DFT results

An In atom (neighbours O at 2.07, 2.11, 2.13, 2.20, 2.39 and 2.40 Å; nearest metal Zn at 2.84 Å; 5.5 Å from the defect) at an O vacancy with one H 2.8 Å away (charge 0; as H on metal; the missing O was bonded to 1 Ga and 3 Zn; the metals nearest to the vacant site are Zn at 1.9 Å, In at 2.2 Å, Zn at 2.6 Å, Zn at 2.7 Å and Zn at 3.1 Å) in amorphous InGaZnO₄ quenched at 3 K/ps was studied in r2SCAN meta-GGA (remark: not checked against measurements; a learned potential made the glass; it may ionize in a larger cell; this method's Ga and In couplings were 30 to 70% too small in two measured radicals; the isotropic part lacks core polarization; this form is never the stable one in HSE06), where its isotropic ¹¹⁵In hyperfine coupling equals 74.0 MHz, its principal ¹¹⁵In hyperfine value (smallest in size) equals 72.3 MHz, its principal ¹¹⁵In hyperfine value (middle in size) equals 72.4 MHz and its principal ¹¹⁵In hyperfine value (largest in size) equals 77.5 MHz.